tetragonal Cs$_2$SrCuBr$_6$ [P4/mmm] / HSE06 hybrid DFT / magnitude of the largest Cu magnetic moment within atomic spheres: 0.60 μ_B